Computed values

Formula, System, Method, Remark, Initial-state Zn 1s core-level shift (CLS) from the mean Zn binding energy in the defect-free film [eV], Initial-state Zn 1s core-level shift (CLS) from the same atom's binding energy in the pristine structure [eV]
InGaZnO4 in the amorphous state, "Zn atom (bonded to 4 O; 2.23 Å from the defect) at interstitial H (charge -1; as a hydroxyl; nearest metals Zn at 2.2 Å, Ga at 2.2 Å, Ga at 2.6 Å, Zn at 2.8 Å and In at 3.1 Å)", DFT (r2SCAN), "not checked against measurements; a learned potential made the glass; metals trap two of the electrons, and in HSE06 such forms are almost never as stable as charge +1; includes a lasting rearrangement of the glass; without the cell's charged background, about 0.2 eV higher per unit of positive charge; with the core hole its sign may differ", 0.01, -0.43
"In-Ga-Zn oxide (amorphous, 1:1:4 metal atomic ratio)", "Zn atom (bonded to 4 O; 3.98 Å from the defect) at interstitial H (charge -1; as H on metal; nearest metals Zn at 1.6 Å, Zn at 1.7 Å, Zn at 2.9 Å, Ga at 3.2 Å and In at 3.5 Å)", DFT (r2SCAN), "not checked against measurements; a learned potential made the glass; usually not the lowest form at this charge; includes a lasting rearrangement of the glass; without the cell's charged background, about 0.2 eV higher per unit of positive charge; with the core hole its sign may differ", -0.09, -0.05